Formula & Space group & System & Theory & Remark & Result \\
\hline
the aqueous conversion of [Cu(H2PO2)(H2O)5]⁺ (octahedral, doublet, ligand bound by 1 O) to [Cu(H2PO2)(H2O)4]⁺ (square pyramidal, doublet, ligand bound by 1 O) & - & balanced by liquid water; ligand, in any protonation state: hypophosphite & PBE0-D3(BJ)/SMD//B3LYP-D4 with no outer waters & not checked against measurements & standard Gibbs free energy change at 25 °C 0.1 kJ mol⁻¹ \\
bare Mo(110) & - & Al atom (bonded to 3 C, and to 3 Mo of the surface) of intact adsorbed AlEt3, coverage 0.89 per nm² & RPBE ΔSCF on r2SCAN+rVV10 geometries & its lab check passed, but had no case like this; its calibration, in a metal, may not carry over; at best metastable, as a reacted form is lower & Al 2p3/2 core-electron binding energy (CEBE) from EF on a scale anchored to one measured line 72.04 eV \\
hydrolytic cleavage by H₃O⁺(aq) of the Si–O bond in Si(OSiH₃)₂(NH₂)-OSiH₃ (a molecular model of SiO_xN_y) & - & extra explicit waters: 3, etchant: 1 M, mechanism: associative & r2SCAN-D4/SMD//B3LYP-D4 & this method missed its lab check; in ωB97M-V/SMD it lies below a neighboring minimum, so is no barrier from that side & ΔG(separated reactants → H-transfer TS3) at 25 °C 9.2 kJ mol⁻¹ \\
additional copper atom in the amorphous As₂Se₃ matrix & - & in the 0 charge state, mean over the most stable site of each cell & r2SCAN & this method missed its lab check; a learned potential made the glass; the guest binds to a flaw of the glass in some cells & shortest interatomic distance from Cu 2.38 Å \\
fcc Al & - & migration of the Mg(Al)–V(Al) pair, path: the lowest for long-range travel & RPBE & - & migration energy 0.54 eV \\
bare (0001)-oriented ruthenium surface & - & ordered monolayer of the phosphonic acid C11H25O3P (R-PO(OH)2 → RPO3H* + ½ H2, R = undecyl), coverage 4.54 molecules nm⁻², 2 per surface cell & rev-vdW-DF2 & this kind of calculation missed its lab check; such tilts were far too large & mean θ_tilt (tail axis to surface normal) 39.5 ° \\
Ti(N(CH3)2) adsorbed on Si-terminated C49-TiSi2(021) (axes a < c < b) & - & - & optB88-vdW//rev-vdW-DF2 & the same calculation in rev-vdW-DF2 missed its lab check & energy of formation from Ti(s), CH₄(g), NH₃(g) and H₂(g) -0.11 eV \\
monoclinic HfO₂ & #14 & nearest-neighbor Hᵢ–F(O) pair, charge 0, on the O site with 3 Hf at 2.04 to 2.14 Å, atom: F with 3 Hf at 2.15 to 2.28 Å and 5 O at 2.52 to 2.64 Å, part of the defect & HSE06 ΔSCF on r2SCAN geometries & such values missed their lab check, which had only other elements & ΔEB(F 1s) relative to F_O (q = +1) -0.62 eV \\